CuScSi in P-62m, No. 189
functional: HSEsol
theoretical band gap: 0.00 eV